First-principles data

Formula, Space group, Theory, "ħω_p (intraband, unscreened) [eV]", Lowest of the three principal unscreened plasma energies [eV], −ε′/ε″ (633 nm), Solar absorptance of an opaque sample [%], Daylight transmittance of a 10 nm film [%], Bandwidth of hyperbolic dispersion [eV]
Pt2Cu3, C2/m, r²SCAN, 5.09, 4.37, 0.45, 34, 22, 0.00